With rev-vdW-DF2, we obtain for the band of the O-H stretch of hydrogen-bonded OH bonded to Si (one mode per cell) at the reacting site after the step O-Ru(C5H5)* + HCOOH → O-Ru(O2CH)* + CpH (earlier: RuCp2 binds at O-H and loses Cp as CpH) on hydroxylated (101) face of α-cristobalite SiO2 with 4.9 OH nm⁻² present as single silanols (cell area 1.6 nm²) (remark: not checked against measurements; the product may have lower forms) an IR band intensity per simulation cell (electric field along the surface normal) of 190 km/mol.